Compound, Space group, Functional, Result
PV2(140) surface, "Amm2, orthorhombic", DFT (r2SCAN), surface energy γ 2.3 J m-2
MnRu(110) surface, "Pm-3m, cubic", DFT (r2SCAN), surface energy γ 2.5 J m-2
GeNi3S5, "R-3m, rhombohedral", r2SCAN+rVV10, mean atomic volume 16 Å3/atom
BaTe6WY2, "Cm, monoclinic", DFT (r2SCAN), mass per unit volume 5.59 g/cm^3; decomposition energy ΔEd (compound minus competing phases) 179 meV/atom; cohesive energy 4.34 eV/atom; electronic density of states at the Fermi level N(EF) 0.16 per eV per atom
AsS3Sb, "P-1, triclinic", DFT (r2SCAN), bulk elastic modulus 11 GPa
NiS2(201) surface, "Pnnm, orthorhombic", r2SCAN+rVV10, surface energy γ 0.9 J m-2
AlB3CoHO8, "Fmm2, orthorhombic", "r2SCAN, quasi-harmonic to first order", mean linear thermal expansion coefficient at room temperature from r2SCAN 4.2 ppm/°C; r²SCAN mean coefficient of linear thermal expansion (CLTE) between 300 and 1000 K 6.5 ppm/°C; average Grüneisen parameter at room temperature (r2SCAN) 1.05; r2SCAN thermal pressure coefficient at room temperature 3.09 MPa/K
Pt4Sb4Zr3, "P-43m, cubic", hybrid DFT (HSE06), calculated Eg 1.6 eV